Simulation summary

DFT-r2SCAN gives tetragonal lanthanum oxytelluride (La<sub>2</sub>O<sub>2</sub>Te) (I4/mmm) a lattice thermal conductivity at room temperature, averaged over x, y and z of 8.573 W m⁻¹ K⁻¹, an in-plane (⊥ c) lattice thermal conductivity at room temperature of 10.57 W m⁻¹ K⁻¹, a lattice thermal conductivity in the c direction at room temperature of 4.576 W m⁻¹ K⁻¹ and a lattice thermal conductivity (κ<sub>xx</sub> + κ<sub>yy</sub> + κ<sub>zz</sub>)/3 at room temperature with one isotope per element of 8.815 W m⁻¹ K⁻¹.
PET-MAD-S 1.6 (machine-learned potential) predicts that rhombohedral germanium telluride (pressurized to 2 GPa) has a lattice thermal conductivity at room temperature, averaged over x, y and z of 6.224 W m⁻¹ K⁻¹, an in-plane (⊥ c) lattice thermal conductivity at room temperature of 6.737 W m⁻¹ K⁻¹, a lattice thermal conductivity in the c direction at room temperature of 5.198 W m⁻¹ K⁻¹ and a lattice thermal conductivity (κ<sub>xx</sub> + κ<sub>yy</sub> + κ<sub>zz</sub>)/3 at room temperature with one isotope per element of 6.484 W m⁻¹ K⁻¹. In the lab, GeTe (R3m) at ambient pressure shows a thermal conductivity of 2.04 W/(m K) (lattice part), a thermal conductivity of 4.4 W/(m K) and a thermal conductivity of 7 W/(m K) (300 K).